B₂C₂Hf₂Zr [R3̄m], spin-orbit: if heavy; Ziman's formula (on r2SCAN's electron-phonon coupling, with PBEsol's spin-orbit correction); phonon-limited TCR at room temperature 0.510 % per K
GaLaY₂ [P4/mmm]; r²SCAN; E_f -0.34 eV atom⁻¹
Cd₂Cu₄Zn [R3̄]; a learned potential, Reuss's bound at 300 K, on a structure that the potential relaxed and DFT didn't; Reuss bulk modulus at room temperature from a machine-learning interatomic potential 95.8 GPa
CdCuO₆Pt₂ [Cmmm], temperature: 300; r2SCAN+rVV10 (remark: without scattering by spins); phonon thermal conductivity κph in the direction where it is highest, from the Boltzmann equation with r2SCAN at room temperature 51.98 W m⁻¹ K⁻¹; r2SCAN-BTE orientationally averaged lattice thermal conductivity at room temperature in the isotopically pure limit 35.86 W m⁻¹ K⁻¹; κph,a (300 K, r2SCAN BTE) 29.19 W m⁻¹ K⁻¹; lattice contribution to the thermal conductivity along b at room temperature (Boltzmann transport, r2SCAN meta-GGA) 23.39 W m⁻¹ K⁻¹; c-axis lattice thermal conductivity at room temperature from the Boltzmann transport equation with r2SCAN 51.98 W m⁻¹ K⁻¹